Calculated properties

| crystal | system | method | remark | segregation energy from substitutional solution in bulk ruthenium (negative when the solute is bound) [eV] |
|---|---|---|---|---|
| Ta at the (11-24)[1-100] symmetric tilt grain boundary in hcp Ru | substituting for Ru 2.6 Å from the boundary plane, one solute atom per 0.65 nm² | r2SCAN meta-GGA | this method missed its lab check | 0.03 |